an O vacancy near the interface of SiO2 on Si0.75Ge0.25(001) strained to Si, 2.0 Å into the amorphous SiO2 from interface 1, total charge 0, reaction: Si-Si + HF → Si-F + H-Si by HISS + transition-state theory with a kT/h prefactor (remark: one path at one site in one model; may include a change elsewhere in the stack; not checked against measurements) -> log10 of the zero-point-corrected forward rate per second (at 125 °C) -0.1, log10 of the zero-point-corrected forward rate per second (at 400 °C) 5.4, log10 of the zero-point-corrected reverse rate per second (at 125 °C) -23.2, log10 of the zero-point-corrected reverse rate per second (at 400 °C) -8.2